{"formula": "interstitial H near the orthorhombic HfO₂(100)/amorphous SiO₂ interface", "case": "0.7 Å deep in the amorphous SiO₂ measured from interface #1, number of bonds: 1 to O for charge +1 e, 1 to Si for charge -1 e", "xc": "HSE06 hybrid DFT", "remark": "one site in one model; this method missed its lab check", "isotropic O-17 hyperfine coupling of the atom with the most spin (charge state 0) [MHz]": -39.3}
{"formula": "interstitial-type O defect near the boundary of non-crystalline Al₂O₃ on non-crystalline InGa₃Zn₂O₈", "case": "interface 1, depth 3.6 Å into a-Al₂O₃, CN(Al) = 1 and CN(O) = 1 for charge +1, CN(Al) = 4 for charge -2", "xc": "HSE06 hybrid DFT", "remark": "one site in one model; this method missed its lab check", "isotropic O-17 hyperfine coupling of the atom with the most spin (charge state -1) [MHz]": -49.7}